DFT results

1. adlayer of atomic Mo on Mo/N-terminated β-Mo2N(001), 1.08 nm² cell: RPBE//rev-vdW-DF2 (remark: not checked against measurements; at best metastable in rev-vdW-DF2) average formation energy per adsorbate at a coverage of 20.4 nm⁻², relative to bulk Mo 0.58 eV
2. two-layer InSe in parallel orientation (lower layer AbbA, upper layer BccB), under a vertical pressure of 2 GPa, sites lettered from the bottom, anions in capitals: LDA (remark: not checked against measurements) interlayer separation measured between the facing planes of atoms 2.624 Å, ΔV (top vacuum − bottom vacuum) -21.2 mV, wavenumber of the rigid-layer shear mode 20.5 cm⁻¹, layer-breathing phonon frequency with the layers treated as rigid 35.7 cm⁻¹, V_top − V_bottom (mean electrostatic potential at each layer's atoms) -23.2 mV